Computed values

formula & space group & case & method & remark & result \\
\hline
Nb8Re & I4/mmm & under 12 GPa & r²SCAN & - & electronic density of states near the Fermi level (within about 0.2 eV) 1.008 states/eV per atom \\
FePdS2 & P-6m2 & - & HSE & - & electronic density of states near the Fermi level (within about 0.2 eV) 0.316 states/eV per atom; spin polarization near the Fermi level 61.04 %; G_Hill 31.47 GPa; Young's modulus E in the Hill approximation 82.29 GPa; elastic stiffness constant C11 83.15 GPa; elastic stiffness constant C12 31.19 GPa \\
Ca2Au5Al2 & P4/mmm & -0.5% biaxial strain in the (100) plane & SG4 & doubtful & electronic density of states near the Fermi level (within about 0.2 eV) 0.411 states/eV per atom \\
Mg3La3NiPd2 & P-62m & - & BLYP & - & electronic density of states near the Fermi level (within about 0.2 eV) 0.791 states/eV per atom \\
TiTa2Mo & Fm-3m & - & r²SCAN & - & electronic density of states near the Fermi level (within about 0.2 eV) 1.436 states/eV per atom; ⟨v_F⟩ 4.540 10⁵ m/s; G_Hill 57.74 GPa; Young's modulus E in the Hill approximation 157.6 GPa; total energy with respect to the Immm structure 30.53 meV atom⁻¹; polycrystalline Poisson's ratio ν (Hill average) 0.364 \\
Ir8Ag & I4/mmm & - & GGA-PBEsol & - & electronic density of states near the Fermi level (within about 0.2 eV) 1.140 states/eV per atom \\
ScIr2Hf & Fm-3m & - & v2-sregTM & - & electronic density of states near the Fermi level (within about 0.2 eV) 0.802 states/eV per atom; ⟨v_F⟩ 4.810 10⁵ m/s \\
Mo4Pd3Pt & Fmm2 & - & r²SCAN & - & electronic density of states near the Fermi level (within about 0.2 eV) 0.749 states/eV per atom \\